Simulation summary

formula, space group, case, method, calculated maximum bandgap in the neighbourhood of the Fermi energy [eV], calculated energy of the lowest unoccupied state relative to the highest occupied state [eV]
Pb5CdSe3Te3, "P1, No. 1", "Bi substitutional on Te (Bi_{Te}) (next to 1 Cd and 5 Pb), 1 in every 6 substituted", SCAN, 0.606, 0.000